Simulation summary

## t-HfO2 (space group P42/nmc) co-doped with 6.25% La and 6.25% Y on cation sites plus 3.12% compensating V_O per O site, 0 GPa, Hf28La2Y2O62 quasirandom supercell, single configuration
r²SCAN+rVV10 results
remark: the tetragonal cell is distorted, and is tetragonal only on average
mean La charge state from Bader partitioning, positive for electron loss: 2.15 e
mean Hf charge state from Bader partitioning, positive for electron loss: 2.73 e
mean Y charge state from Bader partitioning, positive for electron loss: 2.26 e
mean O charge state from Bader partitioning, positive for electron loss: -1.38 e